Simulation summary

r2SCAN predicts that beryllium solute at the Σ9 (114)[1-10] coincidence-site-lattice symmetric tilt boundary in bcc molybdenum (one solute atom per 0.84 nm²) (remark: this method missed its lab check) has an E_seg at the most favorable segregation site, relative to a substitutional site in bulk Mo (negative if bound) of -1.23 eV.